compound & system & theory & vertical ionization potential [eV] \\
\hline
gaseous CI4 & name: tetraiodomethane & PBE0-D3(BJ)//ωB97X-D3(BJ) & 8.71 \\